{"formula": "Ni4Pt5 intermetallic", "sg": "No. 12", "case": "(11-3) surface", "xc": "r2SCAN meta-GGA", "r²SCAN adsorption energy E_ads of molecularly adsorbed H2O [eV]": -0.66}